First-principles data

When hydrogen at an interstitial site in Nb4N3 in #139 (under 1 bar of H2, if no compound forms) is calculated with r²SCAN (remark: not checked against measurements; beyond the dilute limit, so only a formal value), the log10 of the solubility in H atoms per host atom (100 °C) is 2.5, the log10 of the solubility in H atoms per host atom (400 °C) is -0.5 and the log10 of the solubility in H atoms per host atom (800 °C) is -1.8.
When CH3C(CH)N adsorbed on Co/Si-terminated CoSi2(110) is calculated with r²SCAN+rVV10//rev-vdW-DF2 (remark: the same calculation in rev-vdW-DF2 missed its lab check), the formation energy (against CH4(g), NH3(g) and H2(g)) is 2.47 eV.
When one impact of a neutral 25 eV Ar atom on reconstructed variant of F-bearing amorphous SiO2 (incident along the normal, aimed at a point 0.1 Å from the highest atom, which is F, on a line that passes 0.10 Å from F 0.8 Å above the top and 1.02 Å from Si 0.4 Å below the top, slab at 0 K, at the moment of the greatest force on the projectile) is calculated with PBEsol on r²SCAN geometries (remark: not checked against measurements; one trajectory, not a mean; a learned potential made the glass), the potential energy (relative to the slab at rest and the projectile far away) is 9.73 eV.
We ran GGA-PBEsol on the band of the symmetric C-H stretch of CH3 bonded to Ga (2 modes per cell) at the reacting site before the step O-GaMe2* + H2O → O-GaMe(OH)* + CH4 (earlier: GaMe3 binds at O-H and loses Me as CH4) on amorphous InGaZnO4 with 6.9 OH per nm² (1.2 nm² cell) (remark: not checked against measurements; one small patch, and a learned potential made the glass; noisy force constants) and found that its infrared intensity (per cell, field normal to the surface) is 2.8 km/mol.